At the r2SCAN with HSE06 band edges level, a substitutional Fe impurity at the Ga site (Fe$_{\mathrm{Ga}}$) in CuAu-ordered GaAlAs$_2$ (P-4m2, no. 115) (ordered alloy) (remark: this method missed its lab check) shows a max. stable charge state q of 0.00 e and a q$_{min}$ (lowest stable charge state) of -1 e. According to ωB97M-V//PBE0-D3(BJ), the gas-phase reaction Te(OSiMe3)2 → Te(OSiMe3) + OSiMe3 (remark: not checked against measurements) has a BDE at 298 K of 291.3 kJ/mol, a G(products) − G(reactants) at 298 K and 1 bar of 233 kJ/mol, a G(products) − G(reactants) at 500 K and 1 bar of 191 kJ/mol and a G(products) − G(reactants) at 700 K and 1 bar of 149 kJ/mol. According to r²SCAN, an In atom (bonded to 5 O; 3.00 Å from the defect) at an O vacancy (charge 0; the missing O was bonded to 4 In; nearest metals In at 1.8 Å, In at 2.0 Å, In at 2.6 Å, In at 3.0 Å and In at 3.7 Å) in am-In$_2$O$_3$ (remark: not checked against measurements; a learned potential made the glass; it may ionize in a larger cell; with the core hole its sign may differ) has an initial-state In 1s core-level binding energy shift relative to the In average in the defect-free film of 0.24 eV and an initial-state In 1s core-level shift (CLS) from the same atom's binding energy in the pristine structure of 0.34 eV. At the rev-vdW-DF2//r2SCAN+rVV10 level, the reaction [C2H3O2]* + HfCp2Me2 → Me* + [C2H3O2]Hf(C5H5)2Me* (HfCp2Me2 = bis(cyclopentadienyl)dimethylhafnium) at a full inhibitor layer of acetic acid (bound by AcOH → C2H3O2* + ½ H2; 7.4 per nm²) on clean (110) surface of tungsten (1.48 nm² of surface per supercell) (remark: not checked against measurements; from a constrained structure, not a true saddle) shows a transition-state energy referenced to the reactants at infinite separation of 7.05 eV and a ΔE‡ (from the adsorbed state) of 7.45 eV.